Simulation summary

At the r²SCAN level, an In atom (bonded to 5 O at 2.08 to 2.20 Å) in amorphous indium zinc oxide with an atomic In:Zn ratio of 1:1 (no defects, quench #7) (remark: such values missed their lab check, which had only other elements; a learned potential made the glass) shows a quadrupole coupling constant C_Q of ¹¹⁵In of 289 MHz and an electric field gradient asymmetry parameter of 0.81.

According to DD-PBE0 on HSE06 geometries, C on O's site next to Mg on Zr's site in monoclinic ZrO2 in P21/c (charge +1, spin 1/2, on the O site with 3 Zr at a mean 2.09 Å, about C1 symmetry, nucleus: O with 1 C at 1.36 Å and 2 Zr at 2.11 to 2.43 Å, 1.36 Å from the atom with the most spin) (remark: this charge is never the stable one) has an isotropic hyperfine interaction with the oxygen-17 nucleus of -22.0 MHz, an A_dip(¹⁷O) (A∥ = A_iso + 2A_dip) of -18.2 MHz, a ¹⁷O quadrupole coupling constant of -7.47 MHz and an integrated spin magnetization in the atom's Voronoi volume of 0.105 electrons.

According to r2SCAN ΔSCF on r2SCAN+rVV10 geometries, a surface N atom (bonded to 2 Si, and to Si of the adsorbate; 0.3 Å below the adsorbate-free surface's top heavy atom) beside reacted trisilylamine (split into H6NSi3 (on N and Si) and 3 × H (on Si)) on bare (0001) β-Si₃N₄ (θ = 0.67 nm⁻²) (remark: its lab check passed, but had no case like this; the surface is metastable, as it has a lower form; other products may be lower) has a N 1s binding energy (referenced to the vacuum level of the adsorbate-free surface, calibrated to one measured line) of 403.51 eV, a binding energy offset of the nitrogen 1s photoemission peak from the substrate's own peak of 0.88 eV, a N 1s CLS in the initial-state approximation, relative to the substrate peak of 0.80 eV and a screening component of the substrate-referenced nitrogen 1s binding-energy shift of 0.08 eV.

At the r2SCAN+rVV10 level, an N atom (bonded to 2 C and Si, and to Zn of the surface) of intact adsorbed SiMe3(NMe2) on hydroxylated wurtzite ZnO(0001) with a bridging OH density of 5.6 × 10¹⁴ cm⁻² (θ = 0.92 nm⁻²) (remark: the slab has an unscreened polarization field; a bond of the surface opens) shows a d_min(N–C) of 1.48 angstrom, a d_max(N–C) of 1.49 angstrom, an interatomic distance between bonded N and Si atoms of 1.80 angstrom, a nitrogen–zinc bond distance to the surface of 2.22 angstrom and a height relative to the topmost heavy atom of the surface before adsorption of 1.1 angstrom.

According to ωB97X-D3(BJ), the transition state of the gas-phase abstraction Nb(CH3O)5 + CH3 → Nb(CH3O)4(HCHO) + CH4 (doublet path) has an absolute value of the imaginary frequency of 1708 cm⁻¹, a net Hirshfeld charge on the first reactant moiety of 0.03 e and a net spin population (α − β) on the first reactant moiety of 0.47.

According to r²SCAN, a Ga atom (neighbours O at 1.82, 1.85 and 1.88 Å; nearest metal Ga at 2.91 Å; 1.63 Å from the defect) with the most spin in its sphere at an O vacancy (charge +1; the missing O was bonded to 3 Ga; nearest metals Ga at 1.6 Å, Ga at 2.1 Å, Ga at 2.2 Å, Ga at 3.1 Å and Zn at 3.3 Å) in amorphous gallium zinc oxide with an atomic Ga:Zn ratio of 2:1 (remark: not checked against measurements; a learned potential made the glass; this method's Ga and In couplings were 30 to 70% too small in two measured radicals; the isotropic part lacks core polarization; this form is never the stable one in HSE06) has an isotropic average Tr(A)/3 of the ⁶⁹Ga hyperfine tensor of 2179 MHz, a principal ⁶⁹Ga hyperfine coupling constant of smallest magnitude of 2101 MHz, a ⁶⁹Ga hyperfine coupling A_yy (intermediate-magnitude principal value) of 2102 MHz and a ⁶⁹Ga hyperfine tensor eigenvalue of greatest magnitude of 2333 MHz.

At the PBEsol on HSE06 geometries level, La on Hf's site next to Ta on Hf's site in monoclinic HfO2 in P21/c (charge -1, spin 1/2, about C1 symmetry, nucleus: O with 1 Ta at 2.04 Å and 2 Hf at 2.08 to 2.13 Å, 2.04 Å from the atom with the most spin) (remark: the sign means little, as η is near 1) shows a ¹⁷O quadrupole coupling constant of -1.63 MHz.

At the transition-state theory on HSE06-D3(BJ)//r2SCAN+rVV10 level, the reaction O-SiCl3* + H2O → O-SiCl2(OH)* + HCl (co-reactant's ligand exchange; following O-H* + SiCl4 → O-SiCl3* + HCl; the grafted Si is bonded to one O of the surface) on amorphous InGaZnO₄ surface with an OH density of 6.9 nm⁻² (1.16 nm² surface cell) (remark: r2SCAN+rVV10 missed its lab check on barriers; a lower path may exist; one patch of a glass that a learned potential made) shows a log10(rate/s⁻¹) per free site from the gas at 1 Torr, 100 °C of -7.9, a log10(rate/s⁻¹) per free site from the gas at 1 Torr, 200 °C of -6.1, a log10(rate/s⁻¹) per free site from the gas at 1 Torr, 300 °C of -4.8, a log10(rate/s⁻¹) per free site from the gas at 1 Torr, 400 °C of -4.0, a base-10 logarithm of the rate constant (s⁻¹) at 100 °C, with the adsorbed state as the initial state of -6.3 and a base-10 logarithm of the rate constant (s⁻¹) at 200 °C, with the adsorbed state as the initial state of -2.4.

According to GGA-PBEsol, the band of the O-H stretch of OH bonded to Hf and Zn (one mode per cell) at the reacting site after the step Hf-O-H* + ZnEt2 → Hf-O-ZnEt* + C2H6 (earlier: HfCl4 binds at O-H and loses Cl as HCl, then H2O replaces the grafted group's Cl with OH, releasing HCl (three times)) on (101)-oriented alpha-cristobalite SiO₂ with 4.9 Q3 Si-OH surface sites per nm² (cell area 1.6 nm²) (remark: another conformer than in r2SCAN+rVV10; the product may have lower forms) has a mean bond distance of the stretching bonds of 0.968 angstrom.

According to r2SCAN+rVV10, the band of the Hf-Cl stretch of Cl bonded to Hf (the higher in wavenumber of 2 such; one mode per cell) at the reacting site after the step S-H* + HfCl4 → S-HfCl3* + HCl on fully passivated Ge(100)-2×1 with one SH on each dimer atom along one side of the row and one H on each along the other (cell area 1.3 nm²) (remark: the product may have lower forms) has a mean bond distance of the stretching bonds of 2.295 angstrom and a Cartesian IFC between the bonded atoms in the bond direction of 16.7 eV/Å².

According to G0W0@ωB97X-D3(BJ)//ωB97X-D3(BJ), gaseous CoF2 (name: cobalt difluoride) (remark: not checked against measurements) has a binding energy of occupied level 7 counted down from the HOMO, degenerate levels counted once of 14.8 eV, a binding energy of occupied level 8 counted down from the HOMO, degenerate levels counted once of 14.9 eV, a binding energy of occupied level 9 counted down from the HOMO, degenerate levels counted once of 16.2 eV, a binding energy of occupied level 10 counted down from the HOMO, degenerate levels counted once of 16.6 eV, a binding energy of occupied level 11 counted down from the HOMO, degenerate levels counted once of 17.5 eV and a binding energy of occupied level 12 counted down from the HOMO, degenerate levels counted once of 35.7 eV.

According to rev-vdW-DF2, C2H5 adsorbed on Rh(111) precovered with 1.9 (MeCp) per nm² (1.57 nm² cell) (remark: this method missed its lab check on clean surfaces; the clean surface's cell may differ in width) has a ΔΔE_ads vs. clean surface (positive = weaker binding) of 0.06 eV.

At the HSE06 on r2SCAN geometries level, an O atom (bonded to 2 In and 1 Zn; 3.23 Å from the defect) at an O vacancy with one H 2.5 Å away (charge -1; as H on metal; the missing O was bonded to 2 In and 1 Ga; the metals nearest to the vacant site are In at 1.4 Å, Ga at 1.6 Å, In at 2.2 Å, In at 3.2 Å and In at 3.5 Å) in amorphous In-Ga-Zn-O (In:Ga:Zn = 10:1:1) (remark: such values missed their lab check; a learned potential made the glass; metals trap two of the electrons, and in HSE06 such forms are almost never as stable as charge +1) shows a ¹⁷O quadrupole coupling constant (C_Q) of 4.41 MHz.

At the optB88-vdW on rev-vdW-DF2 geometries level, an ordered monolayer of the carboxylic acid C12H22O2 (R-COOH → RCOO* + ½ H2, R = undec-10-enyl) on bare RuAl(110) (5.32 molecules per nm², 2 per cell) (remark: this kind of calculation missed its lab check; r2SCAN+rVV10's magnetism here may be an artefact; such changes were mostly too negative; noisy by about 0.05 eV) shows a work function change upon coating of -1.15 eV.

According to HSE06 (relaxed in HSE06) + transition-state theory with r2SCAN prefactors, an O vacancy that has trapped two H in amorphous Ga–Zn oxide of composition Ga:Zn = 1:5 (mean across sites) (remark: a learned potential made the glass; not checked against measurements) has a log10 rate constant (s⁻¹) at 100 °C for M–H → M′–H transfer over the lowest barrier, q = 0 of 3.1, a log10 rate constant (s⁻¹) at 250 °C for M–H → M′–H transfer over the lowest barrier, q = 0 of 6.0 and a log10 rate constant (s⁻¹) at 400 °C for M–H → M′–H transfer over the lowest barrier, q = 0 of 7.6.

According to HSE, vanadium (V, which isn't a vacancy) on Si's site next to interstitial C in 4H-SiC in P63mc (4H polytype, charge 0, spin 1/2, on the quasi-cubic site of Si, about Cs symmetry, nucleus: C with 1 C at 1.34 Å, 2 Si at 1.85 Å and 1 V at 2.04 Å, 2.04 Å from the atom with the most spin) has a ¹³C hyperfine tensor eigenvalue with the smallest absolute value of -6.65 MHz, a ¹³C hyperfine principal value A_2 (intermediate in magnitude) of -24.7 MHz, a ¹³C hyperfine tensor eigenvalue with the largest absolute value of -36.0 MHz and a core contribution to A_iso(¹³C) of -3.07 MHz.